Computed values

formula, system, method, remark, N-C bond distance [angstrom], N-Hf bond distance [angstrom], vertical position with respect to the top non-H surface atom prior to adsorption [angstrom]
"hydroxylated monoclinic HfO2(-111) surface (2.3 terminal OH/nm², 2.3 bridging OH/nm²)", "N atom (in C6H16HfN2; bonded to 2 C and Hf) of the adsorbed product of the step O-H* + O-Hf(NEtMe)3* → (O)2Hf(NEtMe)2* + HNEtMe (earlier: Hf(NEtMe)4 binds at O-H and loses NEtMe as HNEtMe), θ = 0.76 nm⁻²", r2SCAN+rVV10, the product may have lower forms, 1.45, 2.02, 2.4